Sc2MgO (R-3m), (10-14) surface
functional: r²SCAN+rVV10
γ_surf: 1.2 J/m2

CaTiTeO6 (P312)
functional: G0W0@r²SCAN
fast impact-ionisation onset E_onset (electrons, G0W0): 9.7 eV
onset energy of fast impact ionization for holes (G0W0): 8.6 eV
G0W0 quasiparticle lifetime of electrons 15 eV above the conduction band minimum: 1.81 fs
calculated G0W0 quasiparticle gap used in the ionisation rate calculation: 5.11 eV